DFT results

compound, system, functional, remark, ΔE_ads relative to the clean surface (positive = weaker adsorption) [eV]
Ir(CH3NC(CH3)NCH2)(CO)2 adsorbed on Ir(111) precovered with 6.2 CN per nm², 1.61 nm² surface supercell, RPBE//rev-vdW-DF2, "the same calculation in rev-vdW-DF2 missed its lab check on clean surfaces; the layer rearranges into a higher form than its reference, and a lower one may exist; the search may have missed a lower arrangement of the layer; it binds differently on the clean surface", 0.70